## tetragonal NbTbBa₂O₆(100) surface (No. 87), 11.9 Å film
hybrid DFT (HSE06) results
remark: doubtful: it includes the strain energy of another functional's geometry
surface energy: 1.00 J/m2

## MgSc3Au2 (P4/mmm), (110) surface, 9.7 Å film
HISS results
remark: doubtful: it includes the strain energy of another functional's geometry
surface energy: 1.21 J/m2

## rhombohedral ZnRu₄V₃(112̄0) surface (No. 166), 4.2 Å film
WC results
remark: doubtful: it includes the strain energy of another functional's geometry
surface energy: 2.78 J/m2

## orthorhombic K₅H₄F(100) surface (No. 71), 5.9 Å film
HISS results
remark: doubtful: it includes the strain energy of another functional's geometry
surface energy: 0.36 J/m2